Crystal; Space group; System; Functional; Result
Mn7Sb(PO4)12; No. 1; 121Sb Mössbauer effect; DFT (r2SCAN); "isomer shift (IS) at the Sb site relative to InSb 10.27 mm/s; Sb Mössbauer quadrupole coupling constant e²qQ -1.29 mm/s; V_zz(Sb) 2.94 ×10²¹ V/m²; asymmetry parameter η of the Sb EFG tensor 0.12"
CuAuSbTe; No. 166; 121Sb Mössbauer effect; DFT (r2SCAN); isomer shift (IS) at the Sb site relative to InSb -3.07 mm/s
Zn3Sb2(NH3)12S8·2NH3; No. 2; 121Sb Mössbauer effect; r2SCAN+rVV10; "isomer shift (IS) at the Sb site relative to InSb 2.92 mm/s; Sb Mössbauer quadrupole coupling constant e²qQ -3.93 mm/s; V_zz(Sb) 8.97 ×10²¹ V/m²; asymmetry parameter η of the Sb EFG tensor 0.52"
LaCo2SnSb; P4/nmm; 121Sb Mössbauer spectrum; DFT (r2SCAN); "isomer shift (IS) at the Sb site relative to InSb 2.29 mm/s; Sb Mössbauer quadrupole coupling constant e²qQ 0.42 mm/s; V_zz(Sb) -0.95 ×10²¹ V/m²; asymmetry parameter η of the Sb EFG tensor 0.00"